[revTPSS] Al4NPSb2 in No. 160 (remark: doubtful: it includes the strain energy of another functional's geometry): formation energy from the elements = -0.11 eV atom⁻¹